Calculated properties

When the gas-phase ion-pair formation e⁻ + WF → W⁺ + F⁻ + e⁻ is calculated with PBE0-D3(BJ)//ωB97X-D3(BJ) (remark: not checked against measurements; includes a large, rough spin-orbit shift), the thermochemical onset at 0 K is 9.85 eV.
We ran r2SCAN-D4//ωB97X-D3(BJ) on the gas-phase dissociative electron attachment e⁻ + Ru(acac)2(CO) → Ru(acac)(CO) + acac⁻ (acac: acetylacetonato) (remark: not checked against measurements) and found that its thermochemical onset at 0 K is 1.17 eV.
When the gas-phase ion-pair process e⁻ + Mo(CO)5(PF3) → Mo(CO)5⁺ + PF3⁻ + e⁻ is calculated with r2SCAN-D4//ωB97X-D3(BJ) (remark: not checked against measurements), the thermochemical onset at 0 K is 10.25 eV.
When the reaction SiCl2Br(g) + e⁻ → SiCl2(g) + Br⁻(g) is calculated with ωB97M-V//ωB97X-D3(BJ) (remark: not checked against measurements), the thermochemical onset at 0 K is -1.29 eV.
We ran r2SCAN-D4//ωB97X-D3(BJ) on the gas-phase EI fragmentation pathway SF3Cl + e⁻ → SF2Cl + F⁺ + 2e⁻ (remark: not checked against measurements) and found that its thermochemical onset at 0 K is 21.18 eV.
We ran CCSD(T)//ωB97X-D3(BJ) on the gas-phase dissociative electron attachment e⁻ + nPrOH → nPr⁻ + OH (parent molecule: 1-propanol) (remark: not checked against measurements) and found that its thermochemical onset at 0 K is 3.99 eV.
When electron-attachment-induced CF3 loss from gas-phase BH2(CF3) giving BH2⁻ is calculated with r2SCAN-D4//ωB97X-D3(BJ) (remark: not checked against measurements; a ground state's spin is unsure), the thermochemical onset at 0 K is 3.59 eV.
When the gas-phase dissociative ionization e⁻ + NbEtCl4 → NbCl4 + C2H5⁺ + 2 e⁻ is calculated with ωB97M-V//ωB97X-D3(BJ) (remark: not checked against measurements), the thermochemical onset at 0 K is 9.47 eV.
We ran r2SCAN-D4//ωB97X-D3(BJ) on the gas-phase ion-pair formation e⁻ + GeMe3(NEtMe) → GeMe3⁻ + NEtMe⁺ (rearranged) + e⁻ (remark: not checked against measurements) and found that its thermochemical onset at 0 K is 7.13 eV.
We ran ωB97M-V//ωB97X-D3(BJ) on the gas-phase dissociative electron attachment e⁻ + GeHMe2 → GeHMe + CH3⁻ (remark: not checked against measurements) and found that its thermochemical onset at 0 K is 2.02 eV.
We ran PBE0-D3(BJ)//ωB97X-D3(BJ) on the gas-phase dissociative ionization e⁻ + FeBr(CO)4 → Fe(CO)4⁺ + Br + 2 e⁻ (remark: not checked against measurements; a ground state's spin is unsure) and found that its thermochemical onset at 0 K is 9.94 eV.
When the gas-phase reaction e + S(NH2)2 → NH2⁺ + H2NS + 2e is calculated with B2GP-PLYP-D3(BJ)//ωB97X-D3(BJ) (remark: not checked against measurements), the thermochemical onset at 0 K is 13.50 eV.
When the reaction ScCl3(NH3)(g) + e⁻ → ScCl2(NH3)(g) + Cl⁻(g) is calculated with ωB97M-V//ωB97X-D3(BJ) (remark: not checked against measurements), the thermochemical onset at 0 K is 1.65 eV.
We ran PBE0-D3(BJ)//ωB97X-D3(BJ) on the gas-phase dissociative electron attachment e⁻ + Ir(OH)2 → Ir(OH)⁻ + OH (remark: not checked against measurements; a ground state's spin is unsure) and found that its thermochemical onset at 0 K is 2.70 eV.
We ran B2GP-PLYP-D3(BJ)//ωB97X-D3(BJ) on the gas-phase dissociative ionization e⁻ + ZnMeBr → ZnBr + CH3⁺ + 2 e⁻ (remark: not checked against measurements) and found that its thermochemical onset at 0 K is 12.84 eV.
We ran B2GP-PLYP-D3(BJ)//ωB97X-D3(BJ) on the gas-phase dissociative ionization e⁻ + ZrBr3 → ZrBr2⁺ + Br + 2 e⁻ (remark: not checked against measurements) and found that its thermochemical onset at 0 K is 11.75 eV.
When the gas-phase dissociative ionization e⁻ + GeH3Me → GeH2Me⁺ + H + 2 e⁻ is calculated with CCSD(T)//ωB97X-D3(BJ) (remark: not checked against measurements), the thermochemical onset at 0 K is 10.95 eV.
We ran r2SCAN-D4//ωB97X-D3(BJ) on the gas-phase dissociative ionization e⁻ + InMe2(NCO) → InMe2 + NCO⁺ + 2 e⁻ (remark: not checked against measurements) and found that its thermochemical onset at 0 K is 15.75 eV.
When the gas-phase dissociative ionization e⁻ + Ga(NMe2) → Ga + NMe2⁺ + 2 e⁻ is calculated with ωB97M-V//ωB97X-D3(BJ) (remark: not checked against measurements; a ground state's spin is unsure; the ion is taken intact, though it has a lower isomer), the thermochemical onset at 0 K is 11.88 eV.
We ran ωB97M-V//ωB97X-D3(BJ) on the gas-phase EI fragmentation CH2Br + e⁻ → [CH2]⁺ + Br + 2e⁻ (remark: not checked against measurements) and found that its thermochemical onset at 0 K is 13.63 eV.
When the gas-phase ion-pair formation e⁻ + TiCl(OMe)2 → Ti(OMe)2⁺ + Cl⁻ + e⁻ is calculated with PBE0-D3(BJ)//ωB97X-D3(BJ) (remark: not checked against measurements), the thermochemical onset at 0 K is 7.73 eV.
We ran r2SCAN-D4//ωB97X-D3(BJ) on the gas-phase ion-pair dissociation e⁻ + GaCl2Br → GaCl2⁺ + Br⁻ + e⁻ (remark: not checked against measurements) and found that its thermochemical onset at 0 K is 8.48 eV.
When gas-phase GeH3⁺ production via e⁻ + GeH3(NCO) → GeH3⁺ + NCO + 2e⁻ is calculated with B2GP-PLYP-D3(BJ)//ωB97X-D3(BJ) (remark: not checked against measurements), the thermochemical onset at 0 K is 12.21 eV.
When the gas-phase ion-pair dissociation e⁻ + RuF(NH2) → Ru(NH2)⁺ + F⁻ + e⁻ is calculated with ωB97M-V//ωB97X-D3(BJ) (remark: not checked against measurements), the thermochemical onset at 0 K is 8.90 eV.
We ran PBE0-D3(BJ)//ωB97X-D3(BJ) on the gas-phase reaction e + TiCl3(OH) → OH⁺ + TiCl3 + 2e (remark: not checked against measurements) and found that its thermochemical onset at 0 K is 17.21 eV.
We ran ωB97M-V//ωB97X-D3(BJ) on the gas-phase dissociative ionization e⁻ + Sc(MeCp)2 → Sc(MeCp)⁺ + MeCp + 2 e⁻ (remark: not checked against measurements) and found that its thermochemical onset at 0 K is 9.75 eV.
We ran PBE0-D3(BJ)//ωB97X-D3(BJ) on the reaction TiBr4(g) + e⁻ → TiBr3(g) + Br⁻(g) (remark: not checked against measurements) and found that its thermochemical onset at 0 K is -0.11 eV.
We ran r2SCAN-D4//ωB97X-D3(BJ) on the gas-phase dissociative electron attachment e⁻ + AsHMe → AsH + CH3⁻ (remark: not checked against measurements) and found that its thermochemical onset at 0 K is 2.50 eV.
When the gas-phase dissociative ionization e⁻ + SiH3(CF3) → SiH3⁺ + CF3 + 2 e⁻ is calculated with CCSD(T)//ωB97X-D3(BJ) (remark: not checked against measurements), the thermochemical onset at 0 K is 11.74 eV.
When fragmentation of a free CoCl molecule into the Co⁻ anion and atomic chlorine upon electron capture is calculated with B2GP-PLYP-D3(BJ)//ωB97X-D3(BJ) (remark: not checked against measurements; the double hybrid and the other functionals disagree; spin-contaminated; an electronic state is unsure), the thermochemical onset at 0 K is 2.37 eV.
We ran CCSD(T)//ωB97X-D3(BJ) on the gas-phase dissociative ionization e⁻ + MoO2(OEt) → MoO2⁺ + OEt + 2 e⁻ (remark: not checked against measurements; some of this molecule's thresholds have a large triples correction; a structure keeps a stray imaginary mode) and found that its thermochemical onset at 0 K is 13.06 eV.
We ran PBE0-D3(BJ)//ωB97X-D3(BJ) on the gas-phase ion-pair formation e⁻ + HfF2(NMe2)2 → HfF(NMe2)2⁺ + F⁻ + e⁻ (remark: not checked against measurements) and found that its thermochemical onset at 0 K is 9.54 eV.